Co16Nb6Si7 G phase by r2SCAN => average on-site harmonic force constant for niobium 156 N/m, average on-site harmonic force constant for cobalt 218 N/m, average on-site harmonic force constant for silicon 221 N/m
SnGaON in Pca2_1 by r²SCAN+rVV10 => average on-site harmonic force constant for gallium 310 N/m, average on-site harmonic force constant for tin 184 N/m, average on-site harmonic force constant for oxygen 181 N/m, average on-site harmonic force constant for nitrogen 295 N/m
V10BaO15 in Cmce by r²SCAN+U => average on-site harmonic force constant for barium 65 N/m, average on-site harmonic force constant for vanadium 292 N/m, average on-site harmonic force constant for oxygen 206 N/m
C12H16AgBF4N4O2 in P-4 by r²SCAN+rVV10 => average on-site harmonic force constant for fluorine 216 N/m
Li2B4O7 in I4_1cd by r2SCAN => average on-site harmonic force constant for lithium 55 N/m, average on-site harmonic force constant for boron 614 N/m, average on-site harmonic force constant for oxygen 440 N/m
Mo2HoKO8 in Pbcn by r2SCAN => average on-site harmonic force constant for potassium 34 N/m, average on-site harmonic force constant for holmium 211 N/m, average on-site harmonic force constant for molybdenum 914 N/m, average on-site harmonic force constant for oxygen 257 N/m
V2O3F in Amm2 by r²SCAN+U => average on-site harmonic force constant for vanadium 347 N/m, average on-site harmonic force constant for oxygen 211 N/m, average on-site harmonic force constant for fluorine 119 N/m
AlNaO2 in Pna2_1 by r2SCAN => average on-site harmonic force constant for sodium 64 N/m, average on-site harmonic force constant for aluminum 465 N/m, average on-site harmonic force constant for oxygen 270 N/m
Mn2Mo3O8 in P63mc by r²SCAN+U => average on-site harmonic force constant for manganese 150 N/m, average on-site harmonic force constant for molybdenum 562 N/m, average on-site harmonic force constant for oxygen 229 N/m
Ti2Zr2C3 in C2/m by r2SCAN => average on-site harmonic force constant for zirconium 252 N/m, average on-site harmonic force constant for titanium 249 N/m, average on-site harmonic force constant for carbon 216 N/m
Be2Na4K2O5 in P4_2/mnm by r2SCAN => average on-site harmonic force constant for potassium 55 N/m, average on-site harmonic force constant for sodium 69 N/m, average on-site harmonic force constant for beryllium 305 N/m, average on-site harmonic force constant for oxygen 184 N/m
Heusler MnRu2Ge by r2SCAN => average on-site harmonic force constant for ruthenium 188 N/m, average on-site harmonic force constant for manganese 198 N/m, average on-site harmonic force constant for germanium 163 N/m
K3B12H12Br in R-3m by r2SCAN => average on-site harmonic force constant for potassium 16 N/m, average on-site harmonic force constant for boron 447 N/m, average on-site harmonic force constant for hydrogen 153 N/m, average on-site harmonic force constant for bromine 26 N/m
Cs4Bi2MnCl12 in R-3m by r²SCAN+U+rVV10 => average on-site harmonic force constant for cesium 20 N/m, average on-site harmonic force constant for bismuth 163 N/m, average on-site harmonic force constant for manganese 90 N/m, average on-site harmonic force constant for chlorine 51 N/m
Er2O2CN2 in P-3m1 by r2SCAN => average on-site harmonic force constant for erbium 262 N/m, average on-site harmonic force constant for carbon 875 N/m, average on-site harmonic force constant for oxygen 215 N/m, average on-site harmonic force constant for nitrogen 494 N/m
Mg2SrBaSi2 in P4mm by r2SCAN => average on-site harmonic force constant for barium 65 N/m, average on-site harmonic force constant for strontium 50 N/m, average on-site harmonic force constant for magnesium 73 N/m, average on-site harmonic force constant for silicon 78 N/m
MgZnTe2 in Pmn21 by r²SCAN+rVV10 => average on-site harmonic force constant for magnesium 86 N/m, average on-site harmonic force constant for zinc 80 N/m, average on-site harmonic force constant for tellurium 107 N/m
2H-WSe2 in P6_3/mmc by r²SCAN+rVV10 => average on-site harmonic force constant for tungsten 370 N/m, average on-site harmonic force constant for selenium 206 N/m
ZrNBr in Pmmn by r²SCAN+rVV10 => average on-site harmonic force constant for zirconium 301 N/m, average on-site harmonic force constant for nitrogen 258 N/m, average on-site harmonic force constant for bromine 73 N/m
Sr2InNbO6 in P21/c by r2SCAN => average on-site harmonic force constant for strontium 106 N/m, average on-site harmonic force constant for indium 282 N/m, average on-site harmonic force constant for niobium 460 N/m, average on-site harmonic force constant for oxygen 177 N/m
Ga2CaAs2 in P6_3/mmc by r2SCAN => average on-site harmonic force constant for calcium 70 N/m, average on-site harmonic force constant for gallium 128 N/m, average on-site harmonic force constant for arsenic 131 N/m
TaCrMn2O6 in R3 by r²SCAN+U => average on-site harmonic force constant for manganese 137 N/m, average on-site harmonic force constant for chromium 331 N/m, average on-site harmonic force constant for tantalum 461 N/m, average on-site harmonic force constant for oxygen 208 N/m
Bi4Te3Se3 in Cm by r²SCAN+rVV10 => average on-site harmonic force constant for bismuth 80 N/m, average on-site harmonic force constant for tellurium 79 N/m, average on-site harmonic force constant for selenium 63 N/m
Ba3ScRhO6 in R-3c by r2SCAN => average on-site harmonic force constant for barium 114 N/m, average on-site harmonic force constant for scandium 247 N/m, average on-site harmonic force constant for rhodium 463 N/m, average on-site harmonic force constant for oxygen 149 N/m